| Crystal | Method | Remark | Reaction energy (each species adsorbed separately) [eV] |
|---|---|---|---|
| the reaction cyclo[CH(O)CH2CH2CHCHCH2CH2CH]* → cyclo[CCH2CH2CH(O)CHCH2CH2CH]* + H* on Ru(0001) | optB88-vdW//rev-vdW-DF2 | not checked against measurements | -0.40 |
| decomposition of surface-bound CCHCHCHCC to surface-bound CCCHCHCC and hydrogen adatom on Mo(111) | rev-vdW-DF2 | not checked against measurements | -0.49 |